First-principles data

Sn2Pb2S3Se (Cm) by PBEsol => average distance between Pb and its 6 nearest neighbours 2.964 angstrom, average distance between Sn and its 6 nearest neighbours 2.911 angstrom
Fe6In5Pb (Immm) by r2SCAN => average distance between Pb and its 6 nearest neighbours 2.675 angstrom
MgPbSSe (C2/m) by HSE06 => average distance between Pb and its 6 nearest neighbours 3.014 angstrom